Computed values

[PBEsol] phenacite-type germanium nitride, O-on-N substitution (O_N) (site 1 of 2), with 6.25% oxygen: lattice constant a = 8.154 Å, lattice constant c = 3.113 Å, avg. dopant–NN distance (3 neighbors) = 1.929 Å, change in average atomic volume = 2.001 %
[r2SCAN] Ge7Si5 [P3m1], P-on-Si substitution (P_Si) (site 5 of 5), with 5% phosphorus: lattice constant a = 3.924 Å, lattice constant c = 19.38 Å, avg. dopant–NN distance (4 neighbors) = 2.424 Å, change in average atomic volume = -0.001 %
[r2SCAN] D019 trititanium aluminide: lattice constant a = 5.753 Å, lattice constant c = 4.631 Å; vs experiment: a = 5.729, c = 4.574 Å (D019)
[PBE] RuCo5Al6 [P4/mmm], Mn substituting for Co (site 1 of 3), 1 in 10: lattice constant a = 4.102 Å, lattice constant c = 8.620 Å, avg. dopant–NN distance (8 neighbors) = 2.534 Å, change in average atomic volume = 1.042 %